Simulation summary

molybdenum sulfide (MoS2), nanosheet by HSE03 → calculated band gap 2.14 eV